Computed values

rSCAN gives TaMo3Se7Te (P3m1, No. 156) a density of states within about 0.4 eV of the Fermi level of 0.225 states/eV per atom. DFT-r2SCAN gives the Cr-Ru compound CrRu2 (Cmmm, No. 65) (on the lattice of CrAu2) a density of states within about 0.4 eV of the Fermi level of 1.029 states/eV per atom, a highest zone-centre vibration of the computed cell of 200.2 cm⁻¹ and a largest spin moment on one atom of 3.691 μB. DFT-HSE06 gives the Sc-Ta-Ga compound ScTaGa (P4/nmm, No. 129) a density of states within about 0.4 eV of the Fermi level of 0.409 states/eV per atom. vdW-DF gives the Sc-Ir-Tl compound Sc3Ir2Tl (P4/mmm, No. 123) a density of states within about 0.4 eV of the Fermi level of 0.525 states/eV per atom.